Calculated properties

1. InGaZnO<sub>4</sub> (amorphous), In atom (bonded to 5 O; 3.86 Å from the defect) at an O vacancy (charge 0; the missing O was bonded to 1 In, 1 Ga and 1 Zn; nearest metals In at 1.6 Å, Ga at 1.7 Å, Zn at 2.2 Å, Zn at 3.0 Å and Ga at 3.6 Å): r²SCAN (remark: not checked against measurements; a learned potential made the glass; with the core hole its sign may differ) initial-state In 1s core-level shift (CLS) from the mean In binding energy in the defect-free film -0.05 eV, change in the atom's initial-state In 1s binding energy on introducing the defect -0.01 eV